Simulation summary

At the rev-vdW-DF2 level, the formation of AlI2* and I* from AlI3* on the Al/Rh-terminated RhAl(110) slab with Al preadsorbed at an areal density of 15.8 nm⁻² (lateral cell area: 1.01 nm²) (remark: this method missed its lab check on clean surfaces' barriers; the surface itself rearranges) shows a reaction barrier measured from the adsorbed reactant of 0.15 eV and a transition-state energy referenced to the vapour-phase reactant of -2.27 eV.
At the ωB97M-V without VV10//ωB97X-D3(BJ) level, gaseous BMe3(OMe2) (name: (dimethyl ether)trimethylboron) shows a net dipole moment of 3.53 D.
At the DD-PBE0 on HSE06 geometries level, a pair made of the H interstitial and a substitutional F impurity at the O site in ferroelectric orthorhombic HfO2 (S = 1/2 center of charge -1 and roughly C1 symmetry, on the O site coordinated by 3 Hf at 2.10 Å on average) (remark: this charge is never the stable one; the electron may be partly the host's own) shows a N↑ − N↓ summed over all F atoms of 0.04 electrons, a N↑ − N↓ summed over all H atoms of 0.09 electrons, a N↑ − N↓ summed over all Hf atoms of 0.58 electrons and a N↑ − N↓ summed over all O atoms of 0.30 electrons.
At the HSE06 on r²SCAN geometries level, a Ga atom (bonded to 4 O at 1.83 to 1.87 Å) (the lower in coupling of 2 such) in amorphous Ga2O3 (a-Ga2O3) (no defects, quench #6) (remark: such values missed their lab check; a learned potential made the glass) shows a ⁷¹Ga quadrupole coupling C_Q (eQV_zz/h) of -13.8 MHz.